Calculated properties

r²SCAN+rVV10 gives NiKO<sub>2</sub> (space group Pmmn) a density of 3.92 g cm⁻³ and a cohesive energy (E<sub>coh</sub>) of 4.12 eV per atom. r2SCAN predicts that V-phase AlSc<sub>2</sub>Si<sub>2</sub> has a density of 3.32 g cm⁻³, a cohesive energy (E<sub>coh</sub>) of 4.94 eV per atom and an electronic DOS g(E<sub>F</sub>) of 0.31 per eV per atom. r2SCAN predicts that Ca2Ti3O8 (space group C2/m) has a density of 3.65 g cm⁻³, a formation energy ΔE<sub>cp</sub> relative to the most competing phases of 9 meV atom⁻¹ and a cohesive energy (E<sub>coh</sub>) of 6.56 eV per atom. PBE predicts that HgPbF<sub>6</sub> (space group R-3) has a density of 5.98 g cm⁻³, a formation energy ΔE<sub>cp</sub> relative to the most competing phases of -48 meV atom⁻¹ and a cohesive energy (E<sub>coh</sub>) of 2.97 eV per atom. r²SCAN+D4 gives ordered BiSbTe<sub>1.5</sub>Se<sub>1.5</sub> (space group R-3m) a density of 6.82 g cm⁻³, a formation energy ΔE<sub>cp</sub> relative to the most competing phases of 9 meV atom⁻¹ and an electronic DOS g(E<sub>F</sub>) of 0.02 per eV per atom. r²SCAN+rVV10 gives Be<sub>3</sub>RbH<sub>7</sub> (space group P1) a density of 1.73 g cm⁻³ and a cohesive energy (E<sub>coh</sub>) of 2.79 eV per atom. PBE gives ScZr (space group P-6m2) a density of 4.75 g cm⁻³, a formation energy ΔE<sub>cp</sub> relative to the most competing phases of 26 meV atom⁻¹, a cohesive energy (E<sub>coh</sub>) of 5.15 eV per atom and an electronic DOS g(E<sub>F</sub>) of 1.78 per eV per atom. r2SCAN predicts that YBO<sub>3</sub> (space group Cm) has a density of 4.56 g cm⁻³ and a cohesive energy (E<sub>coh</sub>) of 7.06 eV per atom. r²SCAN+U predicts that KMn2O3 (space group Immm) has a density of 4.18 g cm⁻³, a formation energy ΔE<sub>cp</sub> relative to the most competing phases of 56 meV atom⁻¹ and an electronic DOS g(E<sub>F</sub>) of 0.20 per eV per atom. r²SCAN+rVV10 predicts that NbSiN<sub>3</sub> (space group P3m1) has a density of 4.67 g cm⁻³ and a cohesive energy (E<sub>coh</sub>) of 6.22 eV per atom. r2SCAN gives VCoRb<sub>2</sub>Cl<sub>6</sub> (space group Pnnm) a density of 3.25 g cm⁻³, a formation energy ΔE<sub>cp</sub> relative to the most competing phases of -27 meV atom⁻¹ and a cohesive energy (E<sub>coh</sub>) of 3.66 eV per atom. r2SCAN gives Pd<sub>2</sub>B (space group Pnnm) a density of 9.75 g cm⁻³, a formation energy ΔE<sub>cp</sub> relative to the most competing phases of -32 meV atom⁻¹, a cohesive energy (E<sub>coh</sub>) of 5.07 eV per atom and an electronic DOS g(E<sub>F</sub>) of 0.26 per eV per atom. Measurements on it find a density of 9.93 g/cm³ (anti-CaCl2 type, calculated from lattice constants, X-ray). r²SCAN+U gives W<sub>2</sub>MnO<sub>6</sub> (space group P4<sub>2</sub>/mnm) a density of 8.49 g cm⁻³ and a formation energy ΔE<sub>cp</sub> relative to the most competing phases of 95 meV atom⁻¹. r²SCAN+U gives Cr<sub>2</sub>Li<sub>3</sub>O<sub>5</sub> (space group P-1) a density of 4.03 g cm⁻³ and a formation energy ΔE<sub>cp</sub> relative to the most competing phases of 26 meV atom⁻¹. r²SCAN+rVV10 gives beta-pyrochlore W<sub>2</sub>CsO<sub>6</sub> a density of 7.25 g cm⁻³, a formation energy ΔE<sub>cp</sub> relative to the most competing phases of 27 meV atom⁻¹, a cohesive energy (E<sub>coh</sub>) of 6.23 eV per atom and an electronic DOS g(E<sub>F</sub>) of 0.50 per eV per atom. r2SCAN predicts that ordered Sr<sub>0.5</sub>Ca<sub>0.5</sub>Rh<sub>2</sub>Ge<sub>2</sub> (space group P4/mmm) (non-spin-polarized) has a density of 7.46 g cm⁻³, a cohesive energy (E<sub>coh</sub>) of 4.97 eV per atom and an electronic DOS g(E<sub>F</sub>) of 0.29 per eV per atom.